## Mg5PdAl (space group P4/mmm), neutral Al vacancy, 56-atom cell, from the pure elements
DFT (LDA) results
remark: doubtful: it includes the strain energy of another functional's geometry
formation energy: 0.8 eV

## Mn₂NiO₈ (space group P3̄)
DFT (LDA) results
magnetic moment: 0.2 μB/atom